At the ωB97M-V/SMD//B3LYP-D4 level, the intermediate state in Al-Sb bond cleavage by HBr(aq) in AlSb modeled as the cluster AlCl2(H2O)-SbH2 (3 further explicit waters, etchant at 1 mol/L, its parts already together, direct path with no adduct; at this point: with the bond whole and no new group other than water on the metal) shows a Wiberg index of the scissile Al–Sb bond to the leaving group of 0.27, a central Al atomic charge (IAO) of 1.15 e and a partial charge on the leaving antimony from intrinsic atomic orbital analysis of 0.44 e.